Calculated properties

F6 Ge1 Hg2 (space group R3m, No. 160) / r2SCAN+rVV10 / density: 5.64 g/cm3 / energy above the lowest-energy combination of other phases: 95 meV per atom / cohesion energy: 3.25 eV atom⁻¹
S1 Se3 Zn4 (space group R3m, No. 160) / Boltzmann equation in r2SCAN+rVV10 / relative coherence contribution to the lattice thermal conductivity at 300 K (BTE, r2SCAN): 2.00 % / ratio of largest to smallest principal lattice thermal conductivity at 300 K from the phonon Boltzmann equation at the r²SCAN level: 1.11 / lowest directional κL at 300 K (r2SCAN, phonon BTE): 15.27 W/m-K / mean relative spectral width of the phonon modes at 300 K from Boltzmann transport theory at the r²SCAN level: 1.40 % / isotropically averaged lattice contribution to the thermal conductivity at 300 K (vdW-corrected r2SCAN): 16.4 W/m-K
Cr5(PO4)4 (space group P-1) / Boltzmann equation in the hybrid HSE06 (remark: without scattering by spins) / lattice thermal conductivity anisotropy ratio κ_max/κ_min at 300 K (BTE, HSE06): 1.41 / HSE06-BTE phonon thermal conductivity at 300 K, minimised over all directions: 3.33 W/m-K / orientation-averaged phonon thermal conductivity at 300 K calculated with the HSE06 hybrid functional: 4.09 W/m-K
RuTeSe (space group P213), (110) surface / r2SCAN+rVV10 / surface energy per unit area: 1.5 J m⁻²
cesium tungstate (space group Pnma, No. 62), (013)-oriented surface / r2SCAN+rVV10 / surface energy per unit area: 0.3 J m⁻²
Hf2Zn intermetallic (space group I4/mmm, No. 139), (001)-oriented surface / DFT (r2SCAN) / surface energy per unit area: 1.8 J m⁻²
Fe5(PO4)4 (space group P-1) / DFT (r2SCAN) / density: 3.62 g/cm3 / energy above the lowest-energy combination of other phases: 1 meV per atom / cohesion energy: 5.36 eV atom⁻¹
In3AlN4 (space group Cm), (31-3) surface / DFT (r2SCAN) / surface energy per unit area: 1.6 J m⁻²
La10Sn4O3 (space group I4/mmm) / DFT (r2SCAN) / volume: 27 Å³/atom
RbDyO2 (rubidium dysprosium oxide) (space group R-3m, No. 166), (10-11)-oriented surface / DFT (r2SCAN) / surface energy per unit area: 0.8 J m⁻²
Nd2IrAg intermetallic (space group P21/m, No. 11) / DFT (r2SCAN) / density: 9.86 g/cm3 / energy above the lowest-energy combination of other phases: -5 meV per atom / total DOS at the Fermi energy: 0.68 per eV per atom
K2SnSe3 (space group P-1) / Boltzmann equation in the hybrid HSE06 / mean ratio of phonon linewidth to phonon frequency at 300 K from the Boltzmann equation with HSE06 force constants: 8.24 %
Cu2InSe3 (copper indium selenide) (space group Cc, No. 9) / HSE06+D3 / net magnetization: 0.0 μB per atom
nickel tellurite (space group Pnma, No. 62) / r2SCAN+U / calculated minimum direct band gap: 2.93 eV
Ba2 I2 O2 Zn1 (space group C2/m, No. 12) / HSEsol / εs: 11
iridium diphosphide (space group P21/c, No. 14) / r2SCAN+U+rVV10 / volume: 15 Å³/atom
Sb2 Se1 (space group P-3m1, No. 164) / r2SCAN+D4 / density: 6.10 g/cm3 / energy above the lowest-energy combination of other phases: 22 meV per atom / total DOS at the Fermi energy: 0.04 per eV per atom
LaPd2Te2 (lanthanum palladium telluride) (space group Pnma, No. 62) / DFT (r2SCAN) / width of the photon-energy range with indefinite permittivity: 0.11 eV / metric chroma (C*): 1.1 / L*: 71 / a*: -1 / CIELAB b*: 0.0 / lowest plasma energy Ep over electric-field directions: 1.19 eV
AuCrO4 (gold chromium oxide) (space group P-1, No. 2), temperature: 300, grain: 50, mass of: Au, mass: 52.0 / Boltzmann equation in r2SCAN+U, with Au's mass set to 52 / mean relative phonon linewidth at 300 K (BTE, r2SCAN+U, one element's mass changed): 1.51 % / coherence fraction κC/κL at 300 K (r2SCAN+U, BTE, one element's mass changed): 3.01 % / proportion of heat-carrying phonon scattering caused by 4-phonon interactions at 300 K (Peierls-Boltzmann equation, r2SCAN with a Hubbard U correction, one element assigned a different mass): 4.7 % / phonon MFP at 50% κL accumulation at 300 K from the r2SCAN+U BTE with the atomic mass of one element modified: 48.3 nm
B1 Cu2 In1 S4 (space group I-4, No. 82) / strained cells' levels (r2SCAN, without spin-orbit coupling) / deformation potential Ξ of the conduction band: 6.6 eV
strontium nitride iodide (space group R-3m, No. 166), (10-14)-oriented surface / r2SCAN+rVV10 / surface energy per unit area: 0.5 J m⁻²
stannite-type Cu2ZnSiTe4 / DFT (r2SCAN) / minimum Grüneisen parameter of zone-center modes above 50 cm⁻¹: -1.22 / mode Grüneisen parameter of the highest-frequency zone-center phonon: 1.14 / pressure coefficient dν/dP of the highest optical mode at Γ: 6.89 cm⁻¹ per GPa / highest zone-centre vibrational wavenumber excluding the longitudinal-optical (LO) shift: 346 cm-1 / dω/dP of the highest-frequency Raman mode: 6.89 cm⁻¹ per GPa / bulk modulus B under hydrostatic conditions: 57 GPa
B3 In1 O6 (space group Ibam, No. 72) / DFT (r2SCAN) / net magnetization: 0.0 μB per atom
Mn2Au5 intermetallic (space group C2/m, No. 12), (111)-oriented surface / DFT (r2SCAN) / surface energy per unit area: 1.2 J m⁻²